According to PBEsol, Cl diffusion along the coincidence interface of Mo(001) with TiN(001) (surface cell ratio 8:9, misorientation 45°, ε1 = -0.7% and ε2 = -0.7% in TiN) (remark: the same calculation in r2SCAN missed its lab check; an idealized interface) has an energy penalty for substitutional occupancy by Cl relative to its most stable state there of 0.00 eV, a relative stability of the Cl_Mo–V_Mo pair (energy above the most stable Cl state there) of 0.44 eV and a relative energy of the Cl interstitial or interstitialcy, referenced to the most stable Cl state there of 1.18 eV. According to PBEsol, chlorine volume diffusion in crystalline fcc rhodium (remark: the same calculation in r2SCAN missed its lab check) has an energy penalty for substitutional occupancy by Cl relative to its most stable state there of 0.00 eV, a relative stability of the Cl_Rh–V_Rh pair (energy above the most stable Cl state there) of 0.79 eV and a relative energy of the Cl interstitial or interstitialcy, referenced to the most stable Cl state there of 2.51 eV.